DFT results

r²SCAN gives A15 Mo<sub>3</sub>Pt (Pm-3n, no. 223) (biaxial ε<sub>∥</sub> = +1%, (001) plane) a density of 12.74 g cm⁻³, a mean nearest-neighbour (NN) spacing of 2.568 Å, a min. Mo–1NN distance of 2.479 Å, a longest center-to-vertex distance in the Mo coordination polyhedron of 3.081 Å and a strain perpendicular to the (001) plane of -0.655 %.
r²SCAN predicts that MnPd<sub>3</sub>Ag<sub>4</sub> (Immm, no. 71) (alternating spin-up and spin-down (110) planes) has a density of 10.39 g cm⁻³ and a mean nearest-neighbour (NN) spacing of 2.782 Å.
r²SCAN predicts that Zr<sub>2</sub>MnSi<sub>2</sub> (C2/m, no. 12) has a density of 6.002 g cm⁻³, a mean nearest-neighbour (NN) spacing of 2.477 Å, a unit cell dimension a of 9.905 Å, a lattice parameter b of 3.904 Å, a c of 9.571 Å and a conventional unit cell angle β of 118.6 °.
r²SCAN gives Pd<sub>3</sub>Se<sub>4</sub> (Fd-3m, no. 227) a density of 7.191 g cm⁻³, a mean nearest-neighbour (NN) spacing of 2.488 Å, a unit cell dimension a of 10.55 Å and a d<sub>avg</sub> (Pd site to first-shell neighbours) of 2.518 Å.